Computed values

| Crystal | Space group | Case | expt. | Functional | Remark | Result |
|---|---|---|---|---|---|---|
| Bi2InSbTe6 | Cm | isolated sheet, 2 monolayers | - | PET-OMAD-S+D3(BJ) (machine-learned potential) | - | cleavage energy 0.75 J/m^2 |
| MnB2MoO6 | R-3 | Cr_Mo center, substitution level 1/4 | - | PBEsol | - | total spin moment per cell 11.97 μB; maximum atom-resolved spin moment 4.324 μB |
| GeSb2Se2Te2 | R3m | P_Se center (6-fold site), substitution level 1/8 | - | rev-vdW-DF2 | - | calculated widest DOS gap near the Fermi level EF 0.342 eV; calculated gap between the highest occupied and lowest unoccupied levels 0.000 eV |
| ordered Si0.5Ge0.5 | P1 | - | - | PBE | - | lattice parameter a 3.978 Å; cell parameter along the b axis 6.518 Å; unit-cell edge length c 7.418 Å |
| SrPd2As2 | I4/mmm | (100) surface, 6.5-Å-thick slab | - | r2SCAN | doubtful: it includes the strain energy of another functional's geometry | E_surf 0.87 J/m^2 |
| ordered BiBr0.5I2.5 | Cm | Br_I^0 center (site 1 of 3), calculated in a cell of 24 atoms | - | PBE+D3(BJ) | - | mean outward NN displacement Δr around the defect -0.021 Å; largest displacement magnitude among host-lattice atoms 0.084 Å |
| ordered In0.2Ga0.8As | Cm | Vac_As^0 center (site 2 of 5), 30-atom host supercell, chemical potentials taken from the elemental phases | - | r2SCAN | doubtful: it includes the strain energy of another functional's geometry | ΔEf 3.77 eV |
| ordered SnS0.5Te0.5 | R-3m | (11-20) surface, 6.4-Å-thick slab | - | optB88-vdW | doubtful: it includes the strain energy of another functional's geometry | E_surf 0.58 J/m^2 |
| HfZr2S6 | - | Vac_Zr^0 center in a sheet, calculated in a cell of 27 atoms | - | PBE | doubtful | electron affinity (EA) 5.06 eV |
| BiSb3Te6 | Pm | isolated sheet, number of layers: 1 | - | PET-MAD-S 1.6+D3(BJ) (machine-learned potential) | - | formation energy per atom -0.12 eV atom⁻¹ |
| Cs3La3Si2I4 | Cc | Hf_La center (site 1 of 3), substitution level 1/6 | - | PBEsol | - | total spin moment per cell 1 μB; maximum atom-resolved spin moment 0.172 μB |
| NiZnAs2Te2 | Pmn2_1 | (100) surface, 8.7-Å-thick slab | - | LDA | - | work function Φ 4.60 eV |
| Cu4BiAs2PS4 | Pm | - | - | PBE | - | calculated VBM–CBM gap 0.00 eV |
| 1T-HfSe2 | - | isolated sheet, number of layers: 1 | - | LDA | doubtful: it includes the strain energy of another functional's geometry | formation energy per atom -1.28 eV atom⁻¹ |
| InB3N2P2 | P21/m | - | - | PBE+D3(BJ) | - | volume 13.5 Å³ per atom |
| ordered CdSe0.5Te0.5 | R3m | - | - | PBEsol | - | lattice parameter a 4.453 Å; unit-cell edge length c 21.82 Å; theoretical density 5.737 g/cm³; average nearest-neighbor distance 2.681 Å; shortest interatomic distance 2.632 Å |
| ordered Si0.3Ge0.7 | R3m | Vac_Si^0 center (site 3 of 3), silicon-rich, 40 atoms/cell | - | vdW-DF2 | doubtful: it includes the strain energy of another functional's geometry | ΔEf 0.68 eV |
| LuNaSSe | I4_1md | (100) surface, 11.2-Å-thick slab | - | HSE06@PBE | - | electron affinity (EA) 2.46 eV |
| InGaS3 | C2/m | (110) surface, 11.0-Å-thick slab | - | r2SCAN | - | electron affinity (EA) 5.25 eV |
| BaSrCu4B4O12 | I422 | - | - | PBE | not the ground state; doubtful | maximum atom-resolved spin moment 0.583 μB; energy of mixing ΔE_mix (reference states: SrCu2B2O6 and BaCu2B2O6, both in space group I4/mcm) 1.529 meV atom⁻¹ |
| Nb2InC MAX phase | P6_3/mmc | Vac_Nb^0 center, calculated in a cell of 32 atoms | - | r2SCAN | - | density of electronic states g(E) within roughly 0.4 eV on either side of the Fermi level 0.437 states/eV per atom |
| Ba2SnO4 | Pbam | Ga_Sn center, substitution level 1/4 | - | PBE | - | substitution energy E_sub 0.88 eV |
| CsCl-type TiRu | - | Vac_Ti^0 center, titanium-rich, 32 atoms/cell | - | PBE | - | ΔEf 3.86 eV |
| Hf2TiC3 | P-3m1 | Zr_Ti center, substitution level 1/4 | - | PBEsol | - | substitution energy E_sub -0.03 eV |
| CdCl2 | - | isolated sheet | - | HSE06@PBE | - | electron affinity (EA) 3.51 eV |
| Hf4AlN3 | P63/mmc | neutral N vacancy (site 1 of 2), 48-atom cell | - | PBE | - | mean outward NN displacement Δr around the defect 0.043 Å; largest displacement magnitude among host-lattice atoms 0.047 Å |
| GaAl3PSbAs2 | Amm2 | - | - | PBE | doubtful | electron effective mass m* 0.12 m₀ |
| willemite-II Si3N4 | - | O_N center, substitution level 1/16 | undoped Si3N4 (amorphous): band gap = 5.0 eV (stoichiometric) | HSE06 | - | calculated widest DOS gap near the Fermi level EF 4.908 eV; calculated gap between the highest occupied and lowest unoccupied levels 0.000 eV |
| InGa2PAs2 | Imm2 | - | - | MACE-MPA-0+D3(BJ) (machine-learned potential) | - | volume 23.8 Å³ per atom |
| Cd5Zn2S7 | R3m | As_S center (site 2 of 7), 4.76% As substitution | - | PBEsol | doubtful: the moment doesn't fit the electron count, so bands are partly filled on this k-mesh | total spin moment per cell 0.745 μB; maximum atom-resolved spin moment 0.181 μB |
| InAl2BP4 | P3m1 | (11-20) surface, 3.8 Å film | - | PBEsol+D3 | - | electron affinity (EA) 3.90 eV |
| Ga2BiSe4 | P4/nnc | - | - | PBE0 | - | calculated widest DOS gap near the Fermi level EF 3.496 eV; calculated gap between the highest occupied and lowest unoccupied levels 3.496 eV |